DFT results

Q: What does one-shot HSE06 on r2SCAN+rVV10 orbitals and geometries give for a freestanding TiO2 thin film with (110) surfaces and 4 cation layers derived from the orthorhombic α-PbO2-type structure (Pbcn) (indices for (a, b, c) = (4.5, 5.5, 4.9) Å, 2 H2O(ads) per 35 Å² on each side) (remark: not checked against measurements; sensitive to the arrangement of H)?
A: The ionisation energy minus that of the adsorbate-free film (taken from the bulk valence band edge, mean of both sides) is 0.33 eV.

Q: What does r2SCAN+rVV10 give for a vacuum-separated ZrO2 (110) slab containing 6 cation planes and constructed from the tetragonal structure (space group P42/nmc) (indices for (a, b, c) = (3.6, 3.6, 5.2) Å, 3 H2O(ads) per 26 Å² on each side) (remark: not checked against measurements; the bare film is only metastable; some molecules are loosely bound and turn easily; sensitive to the arrangement of H)?
A: The ionisation energy minus that of the adsorbate-free film (taken from the bulk valence band edge, mean of both sides) is -1.91 eV.

Q: What does one-shot HSE06 on r2SCAN+rVV10 orbitals and geometries give for a free-standing (001) film of 2 cation layers cut from tetragonal (P42/nmc) HfO2 (indexed on a 3.6 × 3.6 × 5.2 Å cell, with 2 H2O taken up on each face per 25 Å² cell) (remark: not checked against measurements; it may have no barrier to the lower form; the bare film was held to its symmetry; sensitive to the arrangement of H; only metastable)?
A: The ionisation energy minus that of the adsorbate-free film (taken from the bulk valence band edge, mean of both sides) is -2.00 eV.

Q: What does r2SCAN+rVV10 give for a vacuum-separated Hf0.5Zr0.5O2 (101) slab containing 5 cation planes and constructed from the tetragonal structure (space group P42/nmc) (Miller indices referred to a 3.6 × 3.6 × 5.2 Å cell, alternating Hf and Zr planes, 6 H2O adsorbed per 45 Å² cell on each surface) (remark: not checked against measurements; the bare film is only metastable; some molecules are loosely bound and turn easily; sensitive to the arrangement of H)?
A: The ionisation energy minus that of the adsorbate-free film (taken from the bulk valence band edge, mean of both sides) is -1.91 eV.

Q: What does one-shot HSE06 on r2SCAN+rVV10 orbitals and geometries give for a free-standing (110)-cut membrane of rutile-structured SnO2 (P42/mnm) comprising 4 cationic layers (2×1 lateral supercell (A = 43 Å²), top and bottom surfaces each carrying 4 HF) (remark: not checked against measurements; some molecules are loosely bound and turn easily; sensitive to the arrangement of H)?
A: The ionisation energy minus that of the adsorbate-free film (taken from the bulk valence band edge, mean of both sides) is 0.57 eV.